DFT results

With r2SCAN+rVV10, we obtain for apatite Ca$_{5}$P$_{3}$O$_{12}$F(0001) with a MgCu2-type HfMo$_{2}$(111) overlayer a closest atomic contact across the interface of 2.14 Å and an interface dipole potential of 1.33 eV.
With r2SCAN with HSE06 band edges, we obtain for ScGa on top of Si(110) (remark: this method failed its lab check) an E$_{c}$ − E$_{F}$ at the interface of 0.37 eV and an E$_{F}$ − E$_{v}$ at the interface of 0.75 eV.
Calculations on rhombohedral Sb$_{2}$Te$_{3}$(0001) with a tetragonal CuAl$_{2}$(110) overlayer with r2SCAN+rVV10 (remark: this method failed a lab check: work of separation) yield a work per unit area to separate the interface into two free surfaces of 0.57 J m⁻².
Calculations on amorphous HfO$_{2}$ with a crystalline RuW metal gate, interfacial oxygen 7 nm⁻² with r2SCAN with HSE06 band edges (remark: a learned potential made the glass; doubtful) yield an E$_{F}$ − E$_{v}$ at the interface of 2.896 eV.
Calculations on a tetragonal NbAs(101) contact on trigonal HfSe$_{2}$(0001) with r2SCAN+rVV10 with HSE06 band edges (remark: this method failed a lab check: a barrier's change between two metals on one substrate) yield an E$_{c}$ − E$_{F}$ at the interface of 0.18 eV and an E$_{F}$ − E$_{v}$ at the interface of 0.82 eV.
Calculations on hexagonal V$_{2}$AlC(0001) with a hexagonal Pr(0001) overlayer with r2SCAN+rVV10 yield a work per unit area to separate the interface into two free surfaces of 2.98 J m⁻², a closest atomic contact across the interface of 2.82 Å and a CPD of -1.59 eV.
Calculations on the interface between Os(0001) and SnO$_{2}$(100) with r2SCAN+rVV10 with HSE06 band edges (remark: the interface didn't stay intact) yield an E$_{c}$ − E$_{F}$ at the interface of 0.12 eV.
Calculations on cotunnite-type BaH$_{2}$(001) on top of tetragonal Cu$_{2}$HgSiTe$_{4}$(001) with r2SCAN+rVV10 with HSE06 band edges yield a VBM of BaH$_{2}$ relative to Cu$_{2}$HgSiTe$_{4}$ of -1.17 eV and a CBM of BaH$_{2}$ relative to Cu$_{2}$HgSiTe$_{4}$ of 2.02 eV.
Calculations on Fm-3m YP(100) on P63/mmc NiSb(10-11) with r2SCAN+rVV10 yield a work per unit area to separate the interface into two free surfaces of 1.80 J m⁻², a closest atomic contact across the interface of 2.30 Å and a CPD of -0.43 eV.
With r2SCAN+rVV10, we obtain for the interface between In(101) and baddeleyite-type ZrO$_{2}$(001) (remark: this method failed a lab check: a work of adhesion's change between two substrates) a reversible work per unit area to separate the interface into two free surfaces of 0.63 J m⁻², a work of adhesion W$_{ad}$ (at most 2γ_metal) of 0.63 J m⁻² and a Young's contact angle of 77 deg.
Calculations on 4H-SiC with an amorphous Zr$_{0.6}$Ti$_{0.4}$O$_{2}$ overlayer with r2SCAN with hybrid band edges (remark: a learned potential made the glass; this method failed a lab check: barrier for electrons) yield a conduction band discontinuity (Zr$_{0.6}$Ti$_{0.4}$O$_{2}$ relative to 4H-SiC) of -0.163 eV.
With r2SCAN, we obtain for amorphous Al$_{2}$O$_{3}$ with a crystalline Zn$_{3}$Ag metal gate, interfacial oxygen 2 nm⁻² (remark: a learned potential made the glass; this method failed its lab check) an effective gate work function φ$_{m}$,eff of 4.472 eV.